DFT results

Calculations on tetragonal Ca4BiSbO (I4mm) with r2SCAN+rVV10 and r2SCAN yield a maximum e33 over all directions of 1.61 C/m², an effective d33 along the optimum direction of 26.9 pC/N, a highest shear-mode piezoelectric charge coefficient of 25.2 pC/N, a magnitude of the hydrostatic piezoelectric coefficient dh of 15.4 pC/N, a largest longitudinal piezoelectric voltage constant of 108 mV m/N and a max. thickness-mode k² of 14.9 %.